Task: estimate the r²SCAN result for ZnBe2H6 (Ibam).
Answer: nearest neighbours (Be–H) 1.43 Å and nearest neighbours (Zn–H) 1.64 Å

Q: What does r²SCAN give for Ga2ZnY3 (P-3m1)?
A: The nearest neighbours (Y–Ga) is 3.03 Å and the nearest neighbours (Y–Zn) is 3.08 Å.

Q: What does r²SCAN give for Ta5Mo4Mn (P4/mmm)?
A: The nearest neighbours (Ta–Mn) is 2.70 Å and the nearest neighbours (Ta–Mo) is 2.77 Å.

Q: What does r²SCAN+rVV10 give for C13H16ClN5O3PtS (P-1)?
A: The nearest neighbours (N–H) is 1.02 Å, the nearest neighbours (C–H) is 1.08 Å, the nearest neighbours (O–N) is 1.24 Å, the nearest neighbours (C–N) is 1.33 Å, the nearest neighbours (C–C) is 1.35 Å and the nearest neighbours (C–S) is 1.71 Å.

Q: What does r²SCAN+rVV10 give for C10H9BrN4S (P-1)?
A: The nearest neighbours (C–Br) is 1.90 Å.

Task: estimate the r²SCAN result for AuLaSi2 (Cmcm).
Answer: nearest neighbours (Si–Si) 2.36 Å, nearest neighbours (Au–Si) 2.55 Å and nearest neighbours (La–Si) 3.17 Å

Q: What does r²SCAN give for RhLiKF6 (P312)?
A: The nearest neighbours (Rh–F) is 1.92 Å, the nearest neighbours (Li–F) is 2.05 Å and the nearest neighbours (K–F) is 2.63 Å.

Task: estimate the r²SCAN result for Ca3CrN3 (P63/m).
Answer: nearest neighbours (Cr–N) 1.72 Å and nearest neighbours (Ca–N) 2.50 Å

Task: estimate the r²SCAN+rVV10 result for LuKSe2 (R-3m).
Answer: nearest neighbours (Lu–Se) 2.82 Å and nearest neighbours (K–Se) 3.25 Å

Task: estimate the r²SCAN result for ThV2O7·2H2O (P-1).
Answer: nearest neighbours (O–H) 0.97 Å, nearest neighbours (V–O) 1.63 Å and nearest neighbours (Th–O) 2.33 Å

Task: estimate the r²SCAN result for LuCs3Sb2O6 (P-3m1).
Answer: nearest neighbours (Sb–O) 1.94 Å, nearest neighbours (Lu–O) 2.25 Å and nearest neighbours (Cs–O) 3.11 Å

Task: estimate the r²SCAN+rVV10 result for C24H38Cu4I6N4O4 (P-1).
Answer: nearest neighbours (N–H) 1.03 Å, nearest neighbours (H–C) 1.08 Å, nearest neighbours (N–C) 1.35 Å, nearest neighbours (C–C) 1.38 Å, nearest neighbours (C–O) 1.42 Å and nearest neighbours (N–Cu) 1.96 Å